Calculated properties

Compound	Symmetry	System	Method	Result
KBiO2	R-3m	-	PBEsol	compression modulus 74 GPa
BeTe₂	Pa3̄, no. 205	-	PET-OMat-S+D3(BJ) (machine-learned potential)	compression modulus 59 GPa
Hg₃Zn₃S₅Se	P3m1, no. 156	(0001) in-plane biaxial strain of +2%	PBEsol	lattice strain perpendicular to the (0001) planes -1.452 %
CdB2HfO6	R-3	at 6 GPa	r2SCAN	theoretical smallest direct gap 5.559 eV